First-principles data

CaMg2SeS2 (space group Immm) by HSE06 hybrid DFT (remark: doubtful: it includes the strain energy of another functional's geometry) => mixing enthalpy with respect to Immm CaMg2S3 and Immm CaMg2Se3 10.23 meV atom⁻¹